Simulation summary

## monoclinic HfO2 (space group P21/c), N on O's site next to interstitial H, charge -1, spin 1/2, on the O site with 3 Hf at a mean 2.08 Å, about C1 symmetry, nucleus: Hf with 6 O at 2.11 to 2.25 Å, 1 N at 2.15 Å and 1 H at 2.39 Å, with the most spin
HSE06 results
remark: hardly checked against measurements for such a metal; this charge is never the stable one; the orbital term is left out, and may be large; the isotropic part lacks core polarization
¹⁷⁷Hf A-tensor eigenvalue of smallest magnitude: -10.5 MHz
hafnium-177 hyperfine interaction tensor eigenvalue with the middle absolute value: -25.0 MHz
hafnium-177 hyperfine interaction tensor eigenvalue farthest from zero: -33.2 MHz

## HfZrO$_{4}$ (HZO) (space group Pc), $\mathrm{C_{O}}$-$\mathrm{H_{i}}$ complex, polar orthorhombic phase, Hf and Zr in alternate (001) planes, charge 0, spin 1/2, on the O site with 2 Hf and 1 Zr at a mean 2.11 Å, about C1 symmetry, nucleus: Hf with 6 O at 2.05 to 2.23 Å, 1 C at 2.29 Å and 1 H at 2.48 Å, 2.29 Å from the atom with the most spin
HSE06 results
remark: this charge is never the stable one; the isotropic part lacks core polarization
¹⁷⁷Hf A-tensor eigenvalue of smallest magnitude: 91.0 MHz
hafnium-177 hyperfine interaction tensor eigenvalue with the middle absolute value: 92.2 MHz
hafnium-177 hyperfine interaction tensor eigenvalue farthest from zero: 132 MHz